Simulation summary

r2SCAN run on Ir5La2P2 (No. 123) finished: nearest neighbours (Ir–P) = 2.31 Å, nearest neighbours (La–Ir) = 2.93 Å